{"compound": "Ca₃Zn₂Si₄(001) surface", "space_group": "C2/m", "system": "d_slab = 16.2 Å", "method": "PBEsol", "density of electronic states g(E) within roughly 0.2 eV on either side of the Fermi level [states/eV per atom]": 0.421}
{"compound": "RbAgPtF₆", "space_group": "P312", "system": "neutral interstitial Ag (Agᵢ), 27-atom host supercell, chemical potentials taken from the elemental phases", "method": "r²SCAN", "energy of formation [eV]": 1.51}